Computed values

rev-vdW-DF2 gives orthorhombic TiF4 (titanium fluoride) (space group Pnma) (remark: not checked against measurements; has imaginary modes) a harmonic enthalpy of formation at 298 K (from solid Ti and F2 gas at 1 bar) of -3.428 eV/atom.
r²SCAN ΔSCF on r²SCAN+rVV10 geometries predicts that a surface O atom (bonded to H and Ti, and to Ti of the adsorbate; donating an H bond to O; 0.1 Å below the adsorbate-free surface's top heavy atom) beside the adsorbed product of the step O-H* + Ti(OiPr)4 → O-Ti(OiPr)3* + iPrOH on hydroxylated anatase TiO2(001) at a terminal OH coverage of 4.7 nm⁻² (coverage 0.78 × 10¹⁴ cm⁻²) (remark: its lab check passed, but had no case like this; the real surface's full reconstruction is left out; the product may have lower forms) has a core-level O 1s binding energy (from the vacuum level of the adsorbate-free surface, calibrated to one measured line) of 536.81 eV, a core-level O 1s binding-energy shift (relative to the substrate's own line) of 1.16 eV, an initial-state part of the O 1s shift (relative to the substrate's own line) of 0.08 eV and a final-state (screening) part of the O 1s shift (relative to the substrate's own line) of 1.08 eV.
DFT (r2SCAN) predicts that Cl occupying an interfacial Ti site in the coherent C54 TiSi2(001)/O-terminated α-quartz SiO2(0001) heterostructure (1 solute atom/0.59 nm², supercell matching 1:1 surface cells, rotation θ = 0.1°, ε(SiO2) = -2.9%, -3.4%, with a < b < c) (remark: not checked against measurements; an idealized interface, with no sites tried inside the SiO2; may not be fully relaxed; the fracture surfaces are metastable; the host has moments that may be an artifact; the conductor would break within itself first; the bare oxygen-rich face may have a lower form) has a free-surface segregation energy from a substitutional site in bulk TiSi2 (negative if bound) (solute on the TiSi2 fracture surface) of -7.05 eV.
transition-state theory on HSE06-D3(BJ)//r²SCAN+rVV10 gives the reaction C4H12NSi* + NH3 → C4H14N2Si + H* at a full inhibitor layer of bis(dimethylamino)dimethylsilane (bound by SiMe2(NMe2)2 + H* → SiC4H12N* + C2H7N; 2.1 per nm²) on amorphous SiO2 film surface with an areal OH density of 4.1/nm² (10 Pa gas pressure, 1.45 nm² cell) (remark: r2SCAN+rVV10 missed its lab check on layers' densities and losses; one patch of a glass that a learned potential made; the slab has a lower form) a Arrhenius activation energy of the reaction from the adsorbed state (250 °C) of 1.14 eV, a log10 of the rate constant of the reaction from the adsorbed state in s⁻¹ (250 °C) of 0.0, a log10 of the reverse rate constant in s⁻¹ (250 °C) of 4.6, a Arrhenius activation energy of desorption of the gaseous product (250 °C) of 1.04 eV, a log10 of the rate constant of desorption of the gaseous product in s⁻¹ (250 °C) of 8.7 and a log10 of the reaction probability per collision (250 °C) of -13.3.